Calculated properties

* NbSi5C6 in P3m1: DFT-PBE electronic density of states near the Fermi level (within about 0.4 eV) 0.197 states/eV per atom
* ordered TiW0.5Mo0.5S4 in P3m1: r2SCAN+rVV10 electronic density of states near the Fermi level (within about 0.4 eV) 0.151 states/eV per atom
* Ta2MoCo9 in R-3m, -1.6% uniaxial strain along [0001]: DFT (r2SCAN) electronic density of states near the Fermi level (within about 0.4 eV) 0.818 states/eV per atom
* TiTaNb2Co8 in R3m, +3% biaxial strain in the (0001) plane: DFT (r2SCAN) electronic density of states near the Fermi level (within about 0.4 eV) 1.444 states/eV per atom, strain energy 30.61 meV/atom, mean biaxial stress (tension positive) 12.85 GPa
* ordered Zr0.125Ti0.875Si in Pmmm: DFT-PBEsol electronic density of states near the Fermi level (within about 0.4 eV) 0.568 states/eV per atom
* ScTi4TaGa8 in C2/m, -3% uniaxial strain along [001]: DFT-PBE electronic density of states near the Fermi level (within about 0.4 eV) 0.667 states/eV per atom, strain energy 7.652 meV/atom, tension-positive uniaxial stress -4.810 GPa
* GaB5N5P in P3m1: PBE+D3(BJ) electronic density of states near the Fermi level (within about 0.4 eV) 0.211 states/eV per atom
* ordered PdGe0.5Si0.5 in Cm: DFT (r2SCAN) electronic density of states near the Fermi level (within about 0.4 eV) 0.243 states/eV per atom
* Ru3PtNi3Ge4 in P3m1, -2.25% biaxial strain in the (0001) plane, other dimensions held: DFT (r2SCAN) electronic density of states near the Fermi level (within about 0.4 eV) 0.631 states/eV per atom
* MgCuO2 in P-6m2, P3m1 order with 50% unlike pairs: DFT (r2SCAN) electronic density of states near the Fermi level (within about 0.4 eV) 0.403 states/eV per atom
* ZrSi in Cmcm: DFT-PBEsol electronic density of states near the Fermi level (within about 0.4 eV) 0.449 states/eV per atom
* TaIr2WO8 in Cmm2, on the lattice of TaNb2WO8: DFT-PBE (remark: doubtful) electronic density of states near the Fermi level (within about 0.4 eV) 0.338 states/eV per atom
* Ta3SnS6 in P63/mcm: DFT-PBE electronic density of states near the Fermi level (within about 0.4 eV) 0.256 states/eV per atom
* Ba4Sb3 in I-43d, on the lattice of Ba4Bi3: DFT-PBEsol (remark: doubtful) electronic density of states near the Fermi level (within about 0.4 eV) 0.639 states/eV per atom
* ordered Ge1.5Si1.5C in Pmm2, +3.6% biaxial strain in the (001) plane: DFT-PBEsol electronic density of states near the Fermi level (within about 0.4 eV) 0.123 states/eV per atom, mean biaxial stress (tension positive) 5.907 GPa
* Mo3ReS4Te4 in Pm, at 2 GPa: DFT-PBEsol electronic density of states near the Fermi level (within about 0.4 eV) 0.352 states/eV per atom